Calculated properties

[PBEsol] monoclinic Al5BP6 (No. 8): mean bond length between the Al site and its 4 nearest neighbours = 2.363 Å
[PBE] monoclinic Al4PAs2Sb (No. 8): mean bond length between the Al site and its 4 nearest neighbours = 2.512 Å
[PBEsol] monoclinic ordered AlAs0.75Sb0.25 (No. 8): mean bond length between the Al site and its 4 nearest neighbours = 2.515 Å
[PBEsol] monoclinic ordered Al0.5Ga0.5As (No. 6): mean bond length between the Al site and its 4 nearest neighbours = 2.457 Å